Computed values

formula; case; functional; remark; reactive adsorption energy from the gas (negative if exothermic) [eV]
Ta(NMe2)5 adsorbed on Ge(100)-(2×1), with one H on each dimer atom; coverage 0.78 per nm², reacted: TaC10H31N5 (with H from the surface, on Ge); r²SCAN+rVV10; "not checked against measurements; other products may be lower"; -1.17
NF3 on Si(100)-(2×1) with each dimer atom capped by a single F; coverage 0.85 per nm², reacted: split into N (on Si) and 3 × F (on Si), 3 F-N bonds opened; HSE06-D3//r²SCAN+rVV10; "not checked against measurements; other products may be lower"; -12.08
SiHCl3 + bare TiN(111) (Ti-terminated) system; coverage 1.08 per nm², reacted: split into SiH (on Ti) and 3 × Cl (on Ti), 3 Si-Cl bonds opened; rev-vdW-DF2; "the same calculation in r2SCAN+rVV10 missed its lab check; other products may be lower"; -8.10
XeF2(ads) on bare monoclinic-phase HfO2(001); coverage 0.95 per nm², reacted: split into Xe (on Hf) and 2 × F (on Hf), 2 Xe-F bonds opened; HSE06-D3//r²SCAN+rVV10; "not checked against measurements; the surface is metastable, as it has a lower form; other products may be lower"; -4.66
Ta(NtBu)(NEt2)3 adsorbed on bare rutile TiO2(110); coverage 0.65 per nm², reacted: split into TaC12H29N3 (on O) and C4H10N (on Ti), 1 Ta-N bond opened; RPBE-D3//r²SCAN+rVV10; "not checked against measurements; depends on the slab's thickness; other products may be lower"; -2.75
CF2 adsorbed on α-quartz SiO2(0001) with 9.7 F per nm²; coverage 0.70 per nm², reacted: CF3 (with F from the surface, on Si); r²SCAN+rVV10; "not checked against measurements; other products may be lower"; -0.84
SiMe3Cl adsorbed on GaN(10-10), with one F on each top Ga and one H on each top N; coverage 1.01 per nm², reacted: split into SiC3H9F (with F from the surface, unbound) and Cl (on Ga), 1 Si-Cl bond opened; r²SCAN+rVV10; "not checked against measurements; other products may be lower"; -1.52
SiMe3Cl adsorbed on bare β-Si3N4(10-10); coverage 0.76 per nm², reacted: split into SiC3H9 (on N) and Cl (on Si), 1 Si-Cl bond opened; ωB97M-V//r²SCAN+rVV10; "not checked against measurements; other products may be lower"; -4.12
SiHCl3 on wurtzite ZnO(0001) hydroxylated with 5.6 bridging OH per square nanometre; coverage 0.92 per nm², reacted: split into SiHCl2 (on O) and Cl (on Zn), 1 Si-Cl bond opened; r²SCAN+rVV10; "not checked against measurements; the slab has an unscreened polarization field; other products may be lower"; -3.30
BCl3 on clean diamond(100) with an (2×1) reconstruction of unbuckled dimers; coverage 0.99 per nm², reacted: split into BCl2 (on C) and Cl (on C), 1 B-Cl bond opened; r²SCAN+rVV10; "this method missed its lab check; other products may be lower"; -2.79
SiH2I2/hydroxylated β-Ga2O3(010) with terminal and bridging OH coverages of 5.8 and 5.8 nm⁻² respectively; coverage 0.73 per nm², reacted: split into SiH2I (on O) and I (on Ga), 1 I-Si bond opened; r²SCAN+rVV10; "not checked against measurements; other products may be lower"; -2.05
O3(ads) on bare monoclinic-phase ZrO2(001); coverage 0.93 per nm², reacted: split into O2 (on Zr) and O (on O and Zr), 1 O-O bond opened; ωB97M-V//r²SCAN+rVV10; "the surface is metastable, as it has a lower form; other products may be lower"; -2.29